Computed values

Crystal  Space group  Method  Remark  Formation enthalpy [eV/atom]
MoCu2  I4/mmm  DFT-PBEsol  -  0.17
PtHfGe  P6_3mc  rev-vdW-DF2  -  -0.86
Ag2LaInSi  I4mm  optB88-vdW  -  -0.36
Al2Ga3N5  Imm2  DFT-PBEsol  -  -0.93
AuCa2As  Fm-3m  DFT-HSE06  -  -1.00
Cd2Cu5O7  R3m  DFT (LDA)  doubtful: it includes the strain energy of another functional's geometry  -0.78
Mo2Ti  Cmme  DFT-HSE06  doubtful: it includes the strain energy of another functional's geometry  0.03
CaAg2InS4  I-42m  PET-MAD-S 1.6 (machine-learned potential)  -  -0.87
Ag2Cu2ScMg  Imm2  DFT-r2SCAN  -  -0.13
MgYCu2Ga2  P-3m1  DFT-HSE06  -  -0.42
Sc6Al2BO  Fm-3m  DFT-r2SCAN  -  -1.06
Al2ZnNiCa  I4mm  DFT-PBEsol  -  -0.36
AlGa3P2Sb2  Pmm2  MACE-MPA-0 (machine-learned potential)  -  -0.27
ZrHf3N4  Pmm2  DFT-HSE06  doubtful: it includes the strain energy of another functional's geometry  -1.77
InIr2Ti  Fm-3m  DFT-r2SCAN  -  -0.57
HfNb2TaN4  Pmm2  DFT-HSE06  -  -1.28
InAuCu2Sn8  I4/mmm  r2SCAN+rVV10  -  0.08
InLa2CaS  P4/mmm  DFT-HSE06  -  -1.06
RuPSe  P2_1/c  DFT-PBEsol  -  -0.53
PtCuAgSb  F-43m  DFT-HSE06  -  -0.14
ZnAu2Ni  Fm-3m  WC  -  -0.11
Cu4Cs4TeSe3  Cm  MACE-MPA-0 (machine-learned potential)  -  -0.71
Ga3Al2N4P  Cm  DFT-PBEsol  -  -0.75
AuCuLa10  I4/mmm  DFT-r2SCAN  -  -0.15